{"formula": "ScTeSe", "sg": "Cm", "xc": "DFT-HSE06", "energy of mixing from ScSe2 and ScTe2 in the C2/m structure [meV/atom]": 28.00}